Ni1 Te6 V2 [C2/m, no. 12] / r2SCAN+rVV10 / plasma frequency: 1.81 eV / rms Fermi velocity: 3.11 ×10⁵ m/s / resistivity times mean free path: 50.7 ×10⁻¹⁶ Ω m² / lowest plasma frequency: 0.77 eV / highest plasma frequency: 2.84 eV / resistivity times mean free path along best axis: 22.2 ×10⁻¹⁶ Ω m²